Calculated properties

compound	symmetry	functional	calculated direct band gap [eV]
ordered MoS0.5Te1.5	P3m1	HSE06@PBE	1.019